Compound & Symmetry & Method & Result \\
\hline
CdCl2 & R-3m & PET-OMAD-S+D3(BJ) (machine-learned potential) & G_Hill 12.08 GPa; polycrystalline Young's modulus (Hill) 31.33 GPa; elastic constant C11 57.29 GPa; elastic constant C12 22.07 GPa; elastic constant C13 14.08 GPa; elastic constant C33 30.80 GPa \\
AlBa2NbO6 & P4/mmm & GGA-PBEsol & G_Hill 110.4 GPa; polycrystalline Young's modulus (Hill) 272.0 GPa; elastic constant C11 323.6 GPa; elastic constant C12 105.5 GPa; elastic constant C13 106.3 GPa \\